orthorhombic CrIr$_{3}$ [Pmmn, orthorhombic] / HSE03 / density of states within about 0.4 eV of the Fermi level: 0.729 states/eV per atom
TaMo3S7Te [P3m1] / optB88-vdW / density of states within about 0.4 eV of the Fermi level: 0.232 states/eV per atom
PdAu3In [C2/c], Hg substituting for In, 1 in 6 / PBEsol / density of states within about 0.4 eV of the Fermi level: 0.302 states/eV per atom
trigonal HfZr$_{3}$Se$_{6}$Te$_{2}$ [P3m1, trigonal], point defect P$_{Se}$ (site 2 of 6), substituted fraction x = 1/18 / r2SCAN+D3(BJ) / density of states within about 0.4 eV of the Fermi level: 0.140 states/eV per atom